DFT results

transfer of one hydrogen atom from CH₃OH* to the surface, leaving CH₂OH*, on Rh(211) initially covered with 1.7 Cp rings/nm², simulation cell of 1.78 nm² in the surface plane; r2SCAN+rVV10//rev-vdW-DF2 (remark: the same calculation in rev-vdW-DF2 missed its lab check on clean surfaces' barriers; the search may have missed a lower arrangement of the layer; the slab's lower magnetic state isn't used); E_a from the adsorbed reactant: 0.47 eV; transition-state energy relative to the separately adsorbed products: 0.96 eV
surface reaction H₂O_ads → OH_ads + H_ads on Ir(211) with 14.6 × 10¹⁴ cm⁻² of preadsorbed F, simulation cell of 1.09 nm² in the surface plane; r2SCAN+rVV10//rev-vdW-DF2 (remark: the same calculation in rev-vdW-DF2 missed its lab check on clean surfaces' barriers; the layer has a lower arrangement that the search missed; the barrier may be too high, as the path starts above the reactants' lowest state; the layer rearranges into a higher form than its reference, and a lower one may exist); E_a from the adsorbed reactant: 2.20 eV; apparent activation energy relative to the gas-phase reactant: 0.46 eV; transition-state destabilisation relative to the clean surface, both energies referenced to the gas (positive = less stable): 0.67 eV
the reaction MoO(acac)2* → MoO(acac)* + acac* on Mo(111), acac: acetylacetonate; rev-vdW-DF2 (remark: this method missed its lab check; the saddle has no imaginary mode on a rigid slab; the barrier may be far too high, as the path may not begin at the reactant's lowest pose; DFT didn't follow the whole path); E_a from the adsorbed reactant: 0.26 eV
reaction Ru(CH3)Cp(CO)2* → Ru(CH3)(CO)2* + (Cp)* on Ru(0001) precovered with 7.5 NH per nm², simulation cell of 1.59 nm² in the surface plane; rev-vdW-DF2 (remark: this method missed its lab check on clean surfaces' barriers; the layer has a lower arrangement that the search missed; DFT didn't follow the whole path; an earlier saddle may be higher); E_a from the adsorbed reactant: 1.74 eV; apparent activation energy relative to the gas-phase reactant: -0.44 eV